Compound; Space group; System; Theory; Remark; me* [m_e]
SrMgBiI; R-3m; -; HLE17; -; 0.21
YAl2InN4; C2/m; -; LDA; -; 0.49
ordered Hg0.4Zn0.6S0.4Te0.6; Imm2; -; r²SCAN; doubtful: the gap is so narrow that the bands may be inverted; 0.06
BeHgZn3Te5; Imm2; -; N12; -; 0.08
Rb4K8SbAsBi2; Imm2; -; r²SCAN; -; 0.12
CdHgZn2Te4; Cm; -; r2SCAN+D3(BJ)-ATM; -; 0.08
B4As3P; P-43m; -; GGA-PBEsol; -; 0.30
PtOF2; Pca21; sheet, 1 layer; r²SCAN; -; 1.76